1. monoclinic YSc3O6 (space group #11): r²SCAN+rVV10 D_calc 4.65 g/cm³, energy above the convex hull of competing phases 29 meV atom⁻¹, energy of cohesion 7.30 eV per atom
2. monoclinic CsGaSe3 (space group #14): r²SCAN+rVV10 net magnetization 0.0 Bohr magnetons per atom